## SiC on Al/Rh-terminated RhAl(110)
rev-vdW-DF2 results
shortest C–Rh bond length between adsorbate and surface: 1.98 Å
shortest C–Al bond length between adsorbate and surface: 2.09 Å
shortest Si–Rh bond length between adsorbate and surface: 2.43 Å
shortest Si–Al bond length between adsorbate and surface: 2.74 Å
C-Si bond length of the adsorbed species: 1.79 Å

## C2H2 on unpassivated, bare Rh(111), 1.01 intact molecules per nm²
RPBE results
shortest bond from adsorbate C to surface Rh: 2.01 Å